Within PBEsol, Ti2NbVO8 [Pmmm] (remark: doubtful: it includes the strain energy of another functional's geometry) is found to have a formation energy per atom of -2.8 eV per atom.
Mn2Co4GaGe [R-3m] was studied in PBEsol, where its formation energy per atom equals -0.3 eV per atom.
Within PBE+D3(BJ), CdSn3O4 [P4mm] is found to have a formation energy per atom of -1.2 eV per atom.
Within r²SCAN, MnFeAs [P-62m] (remark: doubtful: it includes the strain energy of another functional's geometry) is found to have a formation energy per atom of -0.2 eV per atom.
ordered Mg0.5Zn0.5S0.75Se0.25 [P3m1] was studied in PET-OMat-S (machine-learned potential), where its formation energy per atom equals -1.1 eV per atom.
CsInS3 [P2_1/c] was studied in PET-OMat-S+D3(BJ) (machine-learned potential), where its formation energy per atom equals -0.8 eV per atom.
BiSbSe2Te [R3m] was studied in vdW-DF-cx (remark: doubtful: it includes the strain energy of another functional's geometry), where its formation energy per atom equals -0.2 eV per atom.
fluorite CaF2 was studied in r²SCAN, where its formation energy per atom equals -4.2 eV per atom. In experiments on it, the formation enthalpy is -1215 kJ/mol (298.15 K).
Within rSCAN, Na2Mg5Sn3 [I4/mmm] (remark: doubtful: it includes the strain energy of another functional's geometry) is found to have a formation energy per atom of -0.2 eV per atom.
Within PET-OMat-S+D3(BJ) (machine-learned potential), ordered In0.5Ga0.5Se [P-3m1] is found to have a formation energy per atom of -0.5 eV per atom.
VGe2Bi [R3m] was studied in rev-vdW-DF2, where its formation energy per atom equals 0.3 eV per atom.
Within LDA, CuGaTi2O6 [P4/mmm] (remark: doubtful: it includes the strain energy of another functional's geometry) is found to have a formation energy per atom of -2.0 eV per atom.